Simulation summary

[a mean-field microkinetic model on rev-vdW-DF2 (worse than guessing on published processes)] thermal atomic layer deposition of Ru on Ru(10-15) from RuO4 and N2H4, with RuO4 dosed first, doses: 10 Pa for 2 s then 100 Pa for 10 s, with 5 s purges (remark: this model missed its lab check; every site acts as a step edge in the model; no growth of Ru; that may be false, as this functional puts deposition too far uphill; not yet steady): net growth per cycle (GPC) of Ru at 100 °C = 0.00 atoms/nm²